{"formula": "monoclinic HfO2", "sg": "P21/c", "case": "S on O's site next to Sn on Hf's site, charge -1, spin 1/2, on the O site with 3 Hf at a mean 2.08 Å, about C1 symmetry", "xc": "PBEsol on HSE06 geometries", "remark": "this charge is never the stable one", "N↑ − N↓ summed over all Hf atoms [electrons]": 0.14, "N↑ − N↓ summed over all O atoms [electrons]": 0.41, "N↑ − N↓ summed over all S atoms [electrons]": 0.15, "N↑ − N↓ summed over all Sn atoms [electrons]": 0.30}